[LDA] RuCuAl4 (C2/m): density of states within about 0.2 eV of the Fermi energy = 0.224 states/eV per atom
[GAM] VTaSi (I4/mmm, No. 139), in the ZrTaSi lattice: density of states within about 0.2 eV of the Fermi energy = 1.064 states/eV per atom
[rev-vdW-DF2] VSCl (C2/m) (remark: doubtful: the average over energy may be far from the value at the Fermi level itself, and can even change the other way): density of states within about 0.2 eV of the Fermi energy = 0.682 states/eV per atom
[PBEsol] Re2IrNi3Ga2 (P-4m2, No. 115), in the Mn2IrNi3Ga2 lattice: density of states within about 0.2 eV of the Fermi energy = 1.024 states/eV per atom
[PBEsol] Ti3Mo4 (I4/mmm, No. 139): density of states within about 0.2 eV of the Fermi energy = 1.068 states/eV per atom
[r2SCAN] IrAu7 (Fm-3m, No. 225): density of states within about 0.2 eV of the Fermi energy = 0.543 states/eV per atom, GH = 15.04 GPa, Hill Young's modulus EH = 43.86 GPa, stiffness matrix element C11 = 184.6 GPa, stiffness matrix element C12 = 170.6 GPa, stiffness matrix element C44 = 25.01 GPa
[optB88-vdW] D022 VAl3, shear strain of +2.4% between the [100] and [001] directions: density of states within about 0.2 eV of the Fermi energy = 0.241 states/eV per atom, avg. Fermi velocity vF = 1.956 10⁵ m/s
[revTPSS] ordered TiS1.5Se0.5 (Pm, No. 6): density of states within about 0.2 eV of the Fermi energy = 0.181 states/eV per atom